First-principles data

At the rev-vdW-DF2 level, an antiparallel bilayer of CdI2-type ZnBr2 on PtSe2 midway between AbC AcB and AbC BaC stacking (stacking listed bottom to top, anions in uppercase, layers strained to a common in-plane lattice constant) (remark: not checked against measurements; sensitive to the choice of valence shells) shows a relative stacking energy (AbC AcB set to zero) of 11.70 meV per unit cell and a distance from the top atomic plane of the lower layer to the bottom atomic plane of the upper layer of 3.275 Å.
At the LAK on r2SCAN geometries level, an O atom (bonded to 2 In and 2 Zn at 1.90 to 2.26 Å) in indium zinc oxide (amorphous, 1 In per 2 Zn) (pristine structure from quench run 4) (remark: such values missed their lab check; a learned potential made the glass) shows a ¹⁷O C_Q of 2.68 MHz.
At the GGA-PBEsol level, diffusion of the interstitial O along the (103)[010] symmetric tilt grain boundary in C11b WSi2 (remark: not checked against measurements) shows a segregation energy relative to the same defect in bulk WSi2 (negative = favourable) of -1.29 eV.
According to LAK on r2SCAN geometries, an In atom (bonded to 6 O; 3.54 Å from the defect) at an O vacancy (charge 0; the missing O was bonded to 4 In; nearest metals In at 1.8 Å, In at 1.9 Å, In at 2.2 Å, In at 2.9 Å and In at 3.5 Å) in amorphous form of In2O3 (remark: such values missed their lab check, which had only other elements; a learned potential made the glass; it may ionize in a larger cell) has a QCC C_Q for In-115 of 278 MHz.
At the PBE0-D3(BJ)//ωB97X-D3(BJ) level, the gas-phase dissociative ionization e⁻ + Hf(OMe)4(OMe2) → Hf(OMe)4 + Me2O⁺ + 2 e⁻ (remark: not checked against measurements) shows a thermodynamic threshold energy at 0 K of 9.98 eV.
According to r2SCAN on HSE06 geometries, O_N–V_N in c-BN (charge +1, spin 1/2, about Cs symmetry, nucleus: B with 4 N at 1.54 to 1.57 Å, 2.3 Å from the atom with the most spin, mean of 2 alike) (remark: this charge is never the stable one) has an e²qQ/h for ¹¹B of 0.21 MHz and a local spin population from Voronoi analysis of 0.010 electrons.
At the r2SCAN on HSE06 geometries level, C_O–C_O in alpha-Al2O3 (charge +1, spin 1/2, about C1 symmetry, nucleus: O with 4 Al at 1.84 to 1.98 Å, 3.74 Å from the atom with the most spin) (remark: in a test radical the isotropic part was over 25% off the all-electron value) shows a ¹⁷O isotropic hyperfine coupling constant of -18.9 MHz and a uniaxial hyperfine constant b of the oxygen-17 nucleus (A∥ = a + 2b) of -3.43 MHz.
At the RPBE level, an isolated Mo adatom on Al(111) whose top layer contains Sn at a fraction of 1/4 (remark: the same calculation in r2SCAN+rVV10 missed its lab check on metal adatoms; the adatom is metastable, as it's lower once it enters or rearranges the surface; the adatom is partly embedded, or the surface buckles under it; the added element's arrangement is assumed) shows an atomic adsorption energy with respect to the isolated atom (negative means binding) of -4.042 eV.
At the r2SCAN+rVV10 level, a short-circuited Pt(111)/wurtzite Al0.67Sc0.33N(0001)/Pt(111) capacitor (8 cation planes thick, ordered alloy with zigzag chains of the rarer cation, fcc Pt strained to fit the film, abrupt single-domain model, with Al in place of the metal of the electrode's first plane at its top interface, at the bottom electrode) (remark: this method missed its lab check; an electrode reconstructed; includes any change in the interface's bonding) shows a switching-induced shift of the electron injection barrier (P away from minus toward the electrode) of -0.43 eV and an eff. screening length of -0.018 Å.
At the RPBE//r2SCAN+rVV10 level, a neutral Ge atom on Al's site in bare AlSb(110) (1.61 nm² supercell) (remark: r2SCAN+rVV10 missed its lab check; its electronic state is in doubt) shows an energy change on moving the atom from the sixth layer to the second layer of -0.08 eV.
At the r2SCAN meta-GGA level, substitutional Ga on the As site near the interface of Al2O3 on In0.5Ga0.5As(110) (0.7 Å into the In0.5Ga0.5As from interface 1, the upper (110) face of In0.5Ga0.5As against Al2O3, at a site bonded to 1 Al + 2 Ga + 1 In) (remark: one site in one model; shallow levels aren't counted) shows a defect charge q stable over the whole In0.5Ga0.5As bandgap of 0.00 e.
According to r2SCAN+rVV10, polar orthorhombic (Pca21) Hf0.5Zr0.5O2 with Sr on 3.12% of the cation sites and compensating vacancies on 1.56% of the O sites ((001) epitaxial film, biaxial strain of -1%, alloy modelled by one Zr16Hf15SrO63 SQS, spatially uniform switching by oxygen transit through the metal planes, via Pbcm) has a mean anion displacement relative to the cations of 0.681 Å and an average dynamical charge per anion along the switching path of -2.00 e.
At the r2SCAN meta-GGA level, Re_Zn in zincblende ZnS (F-43m) (remark: the spin is unsure) shows a number of singly occupied orbitals in the +3 charge state of 2, a number of singly occupied orbitals in the +2 charge state of 1, a number of singly occupied orbitals in the +1 charge state of 0.0, a number of singly occupied orbitals in the 0 charge state of 1, a Re site-projected magnetic moment inside the PAW augmentation sphere, defect charge +3 of 1.31 μB and a Re site-projected magnetic moment inside the PAW augmentation sphere, defect charge +2 of 0.71 μB.
At the transition-state theory on r2SCAN+rVV10 level, a single H adatom on Mo(211) (remark: this method missed its lab check on barriers; the slab's magnetism may be an artefact) shows a single-path hopping rate in the second most favorable direction at 25 °C of 170000 s⁻¹, a single-path hopping rate in the second most favorable direction at 100 °C of 6.3e+06 s⁻¹, a single-path hopping rate in the second most favorable direction at 250 °C of 4e+08 s⁻¹ and a single-path hopping rate in the second most favorable direction at 400 °C of 4.1e+09 s⁻¹.
According to r2SCAN+rVV10, Hf(NMe2)4 adsorbed on amorphous Ta2O5 with 4.7 OH per nm² (intact molecule, surface coverage 0.79 nm^-2) (remark: not checked against measurements; one small patch, and a learned potential made the glass; the surface is metastable, as it has a lower form; at best metastable, as a reacted form is lower in r2SCAN+rVV10) has an energy of adsorption, negative when adsorption is favorable of -2.13 eV.
At the HSE06 hybrid DFT level, Bi_Si–S_Si in Si-I (total magnetic moment 0 μB for q = +1 and 1 μB for q = 0) (remark: it has rearranged away from the named sites; from an extrapolated curve; such barriers missed their lab check, and real ones can be far lower) shows a classical e⁻ capture barrier (CCD curve crossing, q_initial = +1) of 0.04 eV.
According to transition-state theory on r2SCAN+rVV10, one Ne atom in amorphous Al3O3N network (at one cell's bottleneck, in a ring of 6 Al, 3 N and 3 O atoms, centred 1.12 Å from the nearest atom of the undisturbed glass, closest contact Ne to Al 2.12 Å) (remark: not checked against measurements; a learned potential made the glass; bonds of the glass change; the top is approximate, as no saddle converged; uncertain by an order of magnitude or more; a real film may be far more permeable) has a log₁₀[P/(mol m⁻¹ s⁻¹ Pa⁻¹)] (that cell, dilute gas, 25 °C) of -73.1, a log₁₀[P/(mol m⁻¹ s⁻¹ Pa⁻¹)] (that cell, dilute gas, 200 °C) of -51.2 and a log₁₀[P/(mol m⁻¹ s⁻¹ Pa⁻¹)] (that cell, dilute gas, 400 °C) of -40.1.
According to HSE06 hybrid DFT, In on Ga's site next to S on O's site in beta-Ga2O3 (C2/m) (charge +1, spin 1/2, on the O site with 3 Ga at a mean 1.91 Å and the Ga site with 6 O at a mean 2.00 Å, about C1 symmetry, nucleus: Ga with 6 O at 1.92 to 2.06 Å, 3.17 Å from the atom with the most spin) (remark: this charge is never the stable one; the isotropic part lacks core polarization) has a principal value of A(⁶⁹Ga) closest to zero of -26.5 MHz, a ⁶⁹Ga principal hyperfine coupling constant (second largest in magnitude) of -27.1 MHz and a largest-magnitude principal value of the ⁶⁹Ga hyperfine tensor of -28.3 MHz.
At the RPBE//r2SCAN+rVV10 level, the reaction 1/2 Br2(g) → Br(surface) on initially unpassivated 4H-SiC(11-20) with 3.7 nm⁻² adsorbed Br (1.07 nm² supercell) (remark: r2SCAN+rVV10 missed its lab check on metals) shows an average reaction energy from zero to this coverage of -1.35 eV and an average reaction energy from 1.9 per nm² to this coverage of -1.32 eV.
According to HSE06 hybrid DFT, Tc on Si's site in beta-Si3N4 (P63/m) (charge 0, spin 1/2, about Cs symmetry, nucleus: Si with 4 N at 1.71 to 1.75 Å, 3.01 Å from the atom with the most spin, mean of 2 alike) (remark: the isotropic part lacks core polarization) has a weakest principal silicon-29 hyperfine coupling of 0.53 MHz, a ²⁹Si hyperfine parameter A_2 (principal values ordered by magnitude) of 2.14 MHz and a largest-magnitude principal value of the ²⁹Si hyperfine tensor of 2.95 MHz.
At the r2SCAN+rVV10 with HSE06 band edges level, Au on Ge's site in α-GeSe (Pnma) (remark: spin-orbit coupling matters here, and is left out; less sure for a partly filled d or f shell; a charge may not be stable; this method missed its lab check) shows an ε(-1/-3) − E_v of 1.10 eV and an E_c − ε(-1/-3) of 0.26 eV.
At the r2SCAN meta-GGA level, B on C's site near the interface of SiO2 on the polar faces of 4H-SiC (1.3 Å into the 4H-SiC from interface 1, the Si face, (0001), of 4H-SiC against SiO2) (remark: one site in one model; the same calculation in HSE06 missed its lab check) shows a Fermi level above the 4H-SiC VBM at which charge states 0 and -1 have equal formation energy of 0.42 eV.
According to transition-state theory on HSE06-D3(BJ) on r2SCAN+rVV10 geometries, N/1H-WS2 (one N atom, free-standing monolayer, one top-side V_S) (remark: not checked against measurements; a lower path may be missing; the atom probably desorbs more easily than it passes; rough, by a factor of ten or more; no tunnelling) has a lg k (s⁻¹) for through-sheet crossing from the site reached on landing from above, 25 °C of -112.1 and a lg k (s⁻¹) for through-sheet crossing from the site reached on landing from above, 400 °C of -42.3.
At the rev-vdW-DF2 level, CHNH adsorbed on Al/Ru-terminated RuAl(110) shows a minimum adsorbate–surface C–Ru distance of 2.02 Å, a minimum adsorbate–surface N–Al distance of 1.94 Å, a minimum adsorbate–surface N–Ru distance of 2.20 Å, a r(C–H) within the adsorbate of 1.10 Å, a r(C–N) within the adsorbate of 1.39 Å and a r(N–H) within the adsorbate of 1.03 Å.
At the r2SCAN meta-GGA level, a freestanding 1.95 nm thick membrane with (100) surface orientation, made of TiSi (Pnma) (24 atomic planes, both surfaces ending in Ti 0.86 Å above the adjacent Si plane as cut, current in the [010] direction at 300 K, from atomic-sphere projections) (remark: very sensitive to the Fermi level) shows a layer-resolved ballistic conductance fraction (layer 1 from the top, Ti plane) of 12.5 %, a layer-resolved ballistic conductance fraction (layer 2 from the top, Si plane) of 0.6 %, a layer-resolved ballistic conductance fraction (layer 3 from the top, Si plane) of 0.5 %, a layer-resolved ballistic conductance fraction (layer 4 from the top, Ti plane) of 7.5 %, a layer-resolved ballistic conductance fraction (layer 5 from the top, Ti plane) of 7.2 % and a layer-resolved ballistic conductance fraction (layer 6 from the top, Si plane) of 0.3 %.
According to RPBE//rev-vdW-DF2, SiH3SiHSiH3 adsorbed on Ni/Si-terminated NiSi(111) precovered with 1.9 acac per nm² (1.54 nm² cell, acac: acetylacetonate) (remark: the same calculation in rev-vdW-DF2 missed its lab check on clean surfaces) has a reaction energy of formation from gaseous SiH4 and gaseous H2 of 0.40 eV.
According to RPBE//rev-vdW-DF2, the reaction 2 [AlH(CH3)2]2(g) + 1/3 [CuI]3(g) → CuAl(s) + 2 Al(CH3)3(g) + Al(CH3)2I(g) + 2 H2(g) (remark: this method missed its lab check, putting depositions too far uphill) has an electronic contribution to the reaction energy of -0.05 eV, a reaction free energy at 200 °C with each gas at 1 bar of -1.96 eV, a reaction free energy at 300 °C with each gas at 1 bar of -2.32 eV and a reaction free energy at 400 °C with each gas at 1 bar of -2.69 eV.
At the r2SCAN meta-GGA level, C_O–Sc_Hf in ordered Hf0.5Zr0.5O2 (Pc) (+1 charge state, polar o-phase, Hf and Zr ordered on alternate (001) planes, O site with O–Hf = 2.04–2.13 Å (×2) and O–Zr = 2.17 Å (×1)) (remark: such values missed their lab check; the ground state's spin is unsure) shows an initial-state ΔBE(O 1s) vs. defect-free crystal (single atom at r = 6.0 Å from defect center) of 0.30 eV.
According to r2SCAN+rVV10, the reaction O-Hf(C5H5)(NMe2)2* + N2H4 → O-Hf(C5H5)(NMe2)(NHNH2)* + HNMe2 (co-reactant's ligand exchange; following O-H* + HfCp(NMe2)3 → O-Hf(C5H5)(NMe2)2* + HNMe2; the grafted Hf is bonded to one O of the surface) on α-cristobalite SiO2(101) with 4.9 single silanols per nm² (1.63 nm² cell) (remark: not checked against measurements) has a binding energy before reaction (negative if bound) of -0.92 eV, a reaction energy from separated reactants to separated products of -0.45 eV, a ΔE_rxn from the separated reactants to the adsorbed products, prior to desorption of -0.64 eV and a desorption energy of the gaseous product of 0.20 eV.
At the r2SCAN on HSE06 geometries level, Zn on Y's site in cubic Y2O3 (Ia-3) (charge +1, spin 1, on the Y site with 6 O at a mean 2.28 Å, about C2 symmetry, nucleus: Y with 6 O at 2.21 to 2.34 Å, 2.34 Å from the atom with the most spin, mean of 2 alike) (remark: a lower, rearranged state exists) shows a local spin population from Voronoi analysis of -0.008 electrons.
At the HSE06 on r2SCAN geometries level, tellurium-doped Si3Ge (P-4m2) containing 3.8×10²⁰ cm⁻³ of substitutional Te_Ge (3.12% of that sublattice) (chemically ordered alloy, periodic neutral impurities, r2SCAN lattice of the undoped host, spin-orbit coupling neglected) (remark: not checked against measurements) shows a Γ→Z conduction valley energy at fraction 0.33 relative to the conduction band edge (undoped host) of 0.180 eV and a shift on doping of the conduction valley located 0.33 of the way from Γ to Z relative to the conduction band minimum of 0.194 eV.
According to HSE06 hybrid DFT, missing O atom with 2 H atoms added, near the boundary of monoclinic HfO2(001) on amorphous SiO2 (m-HfO2 side of interface 1, defect-interface separation 0.2 Å) (remark: one site in one model; a metastable level; the passivant doesn't stay bonded at the defect; a nearby site is lower; a lower state of another sort isn't counted; includes a wider rearrangement of the stack; this method missed its lab check) has an E_t − E_V (+3/+2, m-HfO2) of 0.79 eV.